Computed values

wurtzite gallium nitride, -1.5% uniaxial strain along [0001]
functional: GW (G0W0@PBE)
computed band-gap energy: 3.16 eV
observed: unstrained GaN (P63mc): band gap = 3.36 eV (300 K, direct)

WMoS3Te (P3m1), +3% biaxial strain in the (0001) plane, other dimensions held
functional: PBE+D3(BJ)
lowest ω_opt(Γ) (< 0 if imaginary): 28.94 cm-1

VSn2S5Se (P3m1), -1.6% uniaxial strain along [1-100]
functional: rev-vdW-DF2
near-Fermi-level density of states (DOS, window half-width ≈ 0.2 eV): 0.226 states/eV per atom
near-EF spin polarization: 90.38 %
max. atomic spin moment ms: 1.158 μ_B
strain energy: 1.920 meV/atom
σ (uniaxial, tension positive): -1.748 GPa

Pb3SSe2 (I4/mmm)
functional: PBEsol
a: 4.271 angstrom
lattice parameter c: 18.10 angstrom
D_calc: 8.162 g/cc
mean nearest-neighbour distance: 2.985 angstrom

Mg4HfZrO8 (C2/m)
functional: r2SCAN+rVV10
remark: doubtful
mh* (harmonic average over directions): 1.806 mₑ

NiCoPt6 (P4mm)
functional: PBEsol
remark: not the ground state
volume: 14.0 Å³ per atom

GaTe, sheet
functional: PBE+D4
E_vac − E_CBM: 3.79 eV

Fe3Pt3Pd2Ni4 (Pmm2), +2.25% shear strain between [010] and [100]
functional: PBE
net spin moment: 1.15 Bohr magnetons per atom